DFT results

* bare W(110), tris(dimethylamino)silane adsorbed on a full inhibitor layer of aniline (bound by aniline → C6H6N* + ½ H2; 2.0 per nm²), 1.48 nm² cell: r²SCAN+rVV10 (remark: its electronic state is in doubt) closest Si···H contact, Si of the molecule to H of an inhibitor 2.75 angstrom, elevation of the precursor's Si above the highest non-hydrogen atom of the undisturbed layer 2.0 angstrom, net Bader charge of the adsorbed molecule -0.04 e